{"formula": "CsK2Au3Bi2", "sg": "R-3m, rhombohedral", "xc": "SevenNet-l3i5 (machine-learned potential)", "elastic modulus C44 [GPa]": 7.60, "Voigt-Reuss-Hill Poisson ratio ν_VRH": 0.334, "polycrystalline longitudinal elastic wave velocity vl [km/s]": 1.549, "polycrystalline transverse sound velocity [km/s]": 0.773, "Debye temperature derived from elastic moduli [K]": 79.14}
{"formula": "In5GaP5As", "sg": "P3m1", "xc": "PBEsol", "elastic modulus C44 [GPa]": 28.94, "Voigt-Reuss-Hill Poisson ratio ν_VRH": 0.288, "HV (empirical estimate) [GPa]": 4.960, "polycrystalline longitudinal elastic wave velocity vl [km/s]": 4.773, "polycrystalline transverse sound velocity [km/s]": 2.603, "Debye temperature derived from elastic moduli [K]": 295.9}
{"formula": "RbCd4P2Bi", "sg": "R-3m, rhombohedral", "xc": "MACE-MPA-0 (machine-learned potential)", "elastic modulus C44 [GPa]": 13.30, "Voigt-Reuss-Hill Poisson ratio ν_VRH": 0.309, "polycrystalline longitudinal elastic wave velocity vl [km/s]": 3.008, "polycrystalline transverse sound velocity [km/s]": 1.581, "Debye temperature derived from elastic moduli [K]": 172.1}
{"formula": "MoPt2Cu", "sg": "P4/mmm, tetragonal", "xc": "PET-OMat-S (machine-learned potential)", "elastic modulus C44 [GPa]": 109.9, "Voigt-Reuss-Hill Poisson ratio ν_VRH": 0.303, "polycrystalline longitudinal elastic wave velocity vl [km/s]": 4.614, "polycrystalline transverse sound velocity [km/s]": 2.453, "Debye temperature derived from elastic moduli [K]": 334.1}
{"formula": "MgNbOsGa", "sg": "F-43m", "xc": "PBEsol", "elastic modulus C44 [GPa]": 116.0, "Voigt-Reuss-Hill Poisson ratio ν_VRH": 0.341, "polycrystalline longitudinal elastic wave velocity vl [km/s]": 5.117, "polycrystalline transverse sound velocity [km/s]": 2.513, "Debye temperature derived from elastic moduli [K]": 339.1}
{"formula": "NaAcPb2Se4", "sg": "I4/mmm", "xc": "MACE-MPA-0 (machine-learned potential)", "elastic modulus C44 [GPa]": 13.57, "maximum zone-centre vibrational frequency of the computational cell [cm⁻¹]": 135.2, "Voigt-Reuss-Hill Poisson ratio ν_VRH": 0.279, "polycrystalline longitudinal elastic wave velocity vl [km/s]": 3.220, "polycrystalline transverse sound velocity [km/s]": 1.783, "Debye temperature derived from elastic moduli [K]": 190.1}
{"formula": "CsBaSbBr6", "sg": "P312, trigonal", "xc": "PET-OMAD-S (machine-learned potential)", "elastic modulus C44 [GPa]": 3.90, "Voigt-Reuss-Hill Poisson ratio ν_VRH": 0.360, "polycrystalline longitudinal elastic wave velocity vl [km/s]": 1.790, "polycrystalline transverse sound velocity [km/s]": 0.838, "Debye temperature derived from elastic moduli [K]": 78.81}
{"formula": "Na2CaSnCl6", "sg": "R3, rhombohedral", "xc": "PET-OMAD-S (machine-learned potential)", "elastic modulus C44 [GPa]": 11.27, "Voigt-Reuss-Hill Poisson ratio ν_VRH": 0.344, "polycrystalline longitudinal elastic wave velocity vl [km/s]": 3.767, "polycrystalline transverse sound velocity [km/s]": 1.838, "Debye temperature derived from elastic moduli [K]": 205.7}
{"formula": "Au3TaS4", "sg": "P-43m", "xc": "LDA", "elastic modulus C44 [GPa]": 15.17, "Voigt-Reuss-Hill Poisson ratio ν_VRH": 0.295, "polycrystalline longitudinal elastic wave velocity vl [km/s]": 3.119, "polycrystalline transverse sound velocity [km/s]": 1.681, "Debye temperature derived from elastic moduli [K]": 192.0}
{"formula": "Pt3Ni2Au", "sg": "P4/mmm, tetragonal", "xc": "SevenNet-0 (machine-learned potential)", "elastic modulus C44 [GPa]": 41.99, "Voigt-Reuss-Hill Poisson ratio ν_VRH": 0.389, "polycrystalline longitudinal elastic wave velocity vl [km/s]": 3.929, "polycrystalline transverse sound velocity [km/s]": 1.675, "Debye temperature derived from elastic moduli [K]": 230.4}
{"formula": "BaY2O2", "sg": "I4/mmm, tetragonal", "xc": "MACE-MPA-0 (machine-learned potential)", "elastic modulus C44 [GPa]": 5.46, "Voigt-Reuss-Hill Poisson ratio ν_VRH": 0.308}
{"formula": "Cd3MnSe4", "sg": "R3m", "xc": "PBEsol", "remark": "not the ground state", "elastic modulus C44 [GPa]": 12.76, "largest single-site spin moment (m_max) [μ_B]": 4.315, "Voigt-Reuss-Hill Poisson ratio ν_VRH": 0.374, "polycrystalline longitudinal elastic wave velocity vl [km/s]": 3.648, "polycrystalline transverse sound velocity [km/s]": 1.635, "Debye temperature derived from elastic moduli [K]": 182.8}
{"formula": "CsKS", "sg": "R-3m, rhombohedral", "xc": "MACE-MPA-0 (machine-learned potential)", "elastic modulus C44 [GPa]": 11.14, "Voigt-Reuss-Hill Poisson ratio ν_VRH": 0.265, "polycrystalline longitudinal elastic wave velocity vl [km/s]": 3.094, "polycrystalline transverse sound velocity [km/s]": 1.749, "Debye temperature derived from elastic moduli [K]": 168.1}
{"formula": "TiPdNiGa", "sg": "F-43m, cubic", "xc": "PBEsol", "elastic modulus C44 [GPa]": 73.40, "Voigt-Reuss-Hill Poisson ratio ν_VRH": 0.420}
{"formula": "La3C2", "sg": "P-3m1", "xc": "MACE-MPA-0 (machine-learned potential)", "elastic modulus C44 [GPa]": 5.28, "Voigt-Reuss-Hill Poisson ratio ν_VRH": 0.352}
{"formula": "In5As4Sb", "sg": "I-4m2, tetragonal", "xc": "SOGGA", "elastic modulus C44 [GPa]": 31.61, "Voigt-Reuss-Hill Poisson ratio ν_VRH": 0.306, "HV (empirical estimate) [GPa]": 3.653, "polycrystalline longitudinal elastic wave velocity vl [km/s]": 3.906, "polycrystalline transverse sound velocity [km/s]": 2.065, "Debye temperature derived from elastic moduli [K]": 223.3}
{"formula": "Ti2RuRh", "sg": "Fm-3m, cubic", "xc": "r²SCAN", "elastic modulus C44 [GPa]": 80.69, "Voigt-Reuss-Hill Poisson ratio ν_VRH": 0.355, "polycrystalline longitudinal elastic wave velocity vl [km/s]": 6.033, "polycrystalline transverse sound velocity [km/s]": 2.864, "Debye temperature derived from elastic moduli [K]": 392.6}
{"formula": "SrAl2H2", "sg": "P-3m1, trigonal", "xc": "PET-OMAD-S (machine-learned potential)", "elastic modulus C44 [GPa]": 39.96, "Voigt-Reuss-Hill Poisson ratio ν_VRH": 0.177, "polycrystalline longitudinal elastic wave velocity vl [km/s]": 5.441, "polycrystalline transverse sound velocity [km/s]": 3.409, "Debye temperature derived from elastic moduli [K]": 443.9}
{"formula": "Mg2Rh", "sg": "P-3m1, trigonal", "xc": "PET-OMat-S (machine-learned potential)", "elastic modulus C44 [GPa]": 25.91, "Voigt-Reuss-Hill Poisson ratio ν_VRH": 0.335, "polycrystalline longitudinal elastic wave velocity vl [km/s]": 4.892, "polycrystalline transverse sound velocity [km/s]": 2.438, "Debye temperature derived from elastic moduli [K]": 318.5}
{"formula": "Cu3Au-type VIr3", "xc": "r²SCAN", "elastic modulus C44 [GPa]": 282.1, "Voigt-Reuss-Hill Poisson ratio ν_VRH": 0.230, "polycrystalline longitudinal elastic wave velocity vl [km/s]": 5.922, "polycrystalline transverse sound velocity [km/s]": 3.506, "Debye temperature derived from elastic moduli [K]": 481.0}
{"formula": "NiCuAl2", "sg": "P4/mmm, tetragonal", "xc": "PET-OMat-S (machine-learned potential)", "elastic modulus C44 [GPa]": 102.7, "Voigt-Reuss-Hill Poisson ratio ν_VRH": 0.321, "polycrystalline longitudinal elastic wave velocity vl [km/s]": 6.052, "polycrystalline transverse sound velocity [km/s]": 3.106, "Debye temperature derived from elastic moduli [K]": 446.0}
{"formula": "Mg2Ti3Ag", "sg": "P4/mmm, tetragonal", "xc": "PBEsol", "remark": "doubtful: it relaxed to a cell whose proportions differ from the given one's by over 8%", "elastic modulus C44 [GPa]": 57.04, "largest single-site spin moment (m_max) [μ_B]": 0.553, "isotropically averaged Drude plasma energy [eV]": 2.700, "free-carrier plasma energy in the ab plane [eV]": 2.984, "c-axis Drude plasma frequency [eV]": 2.014, "direction-averaged ρλ [10⁻¹⁶ Ω m²]": 16.24}
{"formula": "Y3CoAl3Si2", "sg": "P-62m, hexagonal", "xc": "SevenNet-0 (machine-learned potential)", "elastic modulus C44 [GPa]": 36.86, "Voigt-Reuss-Hill Poisson ratio ν_VRH": 0.353, "polycrystalline longitudinal elastic wave velocity vl [km/s]": 5.246, "polycrystalline transverse sound velocity [km/s]": 2.502, "Debye temperature derived from elastic moduli [K]": 313.4}
{"formula": "SrOs2O6", "sg": "P-31m, trigonal", "xc": "SevenNet-l3i5 (machine-learned potential)", "elastic modulus C44 [GPa]": 26.20, "Voigt-Reuss-Hill Poisson ratio ν_VRH": 0.342, "polycrystalline longitudinal elastic wave velocity vl [km/s]": 4.087, "polycrystalline transverse sound velocity [km/s]": 2.004, "Debye temperature derived from elastic moduli [K]": 275.5}
{"formula": "Cd7S5Se2", "sg": "R3m, rhombohedral", "xc": "Stillinger-Weber (force field)", "elastic modulus C44 [GPa]": 35.56, "Voigt-Reuss-Hill Poisson ratio ν_VRH": 0.233, "polycrystalline longitudinal elastic wave velocity vl [km/s]": 4.632, "polycrystalline transverse sound velocity [km/s]": 2.732, "Debye temperature derived from elastic moduli [K]": 305.7}
{"formula": "WMn2Si", "sg": "Fm-3m, cubic", "xc": "LDA", "elastic modulus C44 [GPa]": 138.9, "Voigt-Reuss-Hill Poisson ratio ν_VRH": 0.302, "polycrystalline longitudinal elastic wave velocity vl [km/s]": 6.615, "polycrystalline transverse sound velocity [km/s]": 3.521, "Debye temperature derived from elastic moduli [K]": 518.0}
{"formula": "HfTiSb", "sg": "P4/nmm, tetragonal", "xc": "PET-MAD-S 1.6 (machine-learned potential)", "elastic modulus C44 [GPa]": 27.21, "Voigt-Reuss-Hill Poisson ratio ν_VRH": 0.418, "polycrystalline longitudinal elastic wave velocity vl [km/s]": 3.797, "polycrystalline transverse sound velocity [km/s]": 1.425, "Debye temperature derived from elastic moduli [K]": 177.1}
{"formula": "NiY2GeO6", "sg": "R-3, rhombohedral", "xc": "PET-OMat-S (machine-learned potential)", "elastic modulus C44 [GPa]": 48.39, "Voigt-Reuss-Hill Poisson ratio ν_VRH": 0.319, "polycrystalline longitudinal elastic wave velocity vl [km/s]": 5.825, "polycrystalline transverse sound velocity [km/s]": 3.004, "Debye temperature derived from elastic moduli [K]": 445.7}
{"formula": "Ti4Ru3In", "sg": "P4/mmm, tetragonal", "xc": "PET-OMat-S (machine-learned potential)", "elastic modulus C44 [GPa]": 73.25, "Voigt-Reuss-Hill Poisson ratio ν_VRH": 0.328, "polycrystalline longitudinal elastic wave velocity vl [km/s]": 5.572, "polycrystalline transverse sound velocity [km/s]": 2.817, "Debye temperature derived from elastic moduli [K]": 375.8}
{"formula": "RhIr4Al5", "sg": "P4/mmm, tetragonal", "xc": "PET-OMat-S (machine-learned potential)", "elastic modulus C44 [GPa]": 122.7, "Voigt-Reuss-Hill Poisson ratio ν_VRH": 0.299, "polycrystalline longitudinal elastic wave velocity vl [km/s]": 5.396, "polycrystalline transverse sound velocity [km/s]": 2.891, "Debye temperature derived from elastic moduli [K]": 402.2}
{"formula": "Mg3IrAu2", "sg": "P4/mmm, tetragonal", "xc": "MACE-MPA-0 (machine-learned potential)", "elastic modulus C44 [GPa]": 58.43, "Voigt-Reuss-Hill Poisson ratio ν_VRH": 0.333, "polycrystalline longitudinal elastic wave velocity vl [km/s]": 3.614, "polycrystalline transverse sound velocity [km/s]": 1.810, "Debye temperature derived from elastic moduli [K]": 235.7}
{"formula": "NbW2Mo5", "sg": "I4/mmm", "xc": "PET-OMAD-S (machine-learned potential)", "elastic modulus C44 [GPa]": 80.73, "Voigt-Reuss-Hill Poisson ratio ν_VRH": 0.334, "polycrystalline longitudinal elastic wave velocity vl [km/s]": 5.546, "polycrystalline transverse sound velocity [km/s]": 2.767, "Debye temperature derived from elastic moduli [K]": 369.5}